Calculations on an F atom (bonded to C; one of 7 alike) of intact adsorbed octafluorocyclobutane on pristine C54 TiSi$_2$(001) (adsorption density 0.64 nm⁻²) with r²SCAN on r²SCAN+rVV10 geometries (remark: the thin slab distorts; the surface is metastable, as it has a lower form; at best metastable, as a reacted form is lower; a charge-transfer final state, so the main line may lie higher) yield a Bader atomic charge q(F) in the core-hole final state, hole charge counted of 0.00 e and a change in adsorbate Bader electron population from the ground state to the core-hole state (overestimates electron transfer) of 0.87.

Calculations on the decomposition of surface-bound MoCl$_4$ to surface-bound MoCl$_3$ and Cl on Mo(110) with 14.3 coadsorbed Al atoms per nm² (surface cell area 1.12 nm²) with RPBE//rev-vdW-DF2 (remark: further bonds break past the saddle) yield a transition-state level on the energy profile, with the gas-phase reactant as zero of -1.54 eV and a ΔE$_{TS}$ relative to the clean surface (gas-phase reference for both) of 1.89 eV.

Calculations on Zn_i in amorphous Si$_2$N$_2$O (q = 0, ensemble mean over amorphous models, lowest-energy site in each) with DFT (r2SCAN) (remark: not checked against measurements; a learned potential made the glass; the guest binds to a flaw of the glass in some cells; the glass settled further in some cells) yield an E$_{sol}$ vs. bulk Zn of 0.79 eV and a solution energy with a gas-phase Zn atom as reference of -0.68 eV.

With hybrid DFT (HSE06), we obtain for an In$_{\mathrm{Hf}}$-N$_{\mathrm{O}}$ pair in baddeleyite-type HfO$_2$ (charge +1, spin 1/2, on the O site with 3 Hf at a mean 2.08 Å, about C1 symmetry, nucleus: N with 1 O at 1.39 Å and 2 Hf at 2.14 to 2.25 Å, part of the defect and with the most spin) an isotropic ¹⁴N hfcc of 33.2 MHz, a ¹⁴N dipolar HFCC A$_{dip}$ (A∥ = A$_{iso}$ + 2A_dip) of 40.5 MHz, a ¹⁴N nuclear quadrupole coupling constant of -7.14 MHz, a η of 0.52, a Voronoi atomic spin population ρ of 0.785 electrons and a l = 0 projected spin population in the atom's PAW sphere of 0.022 electrons.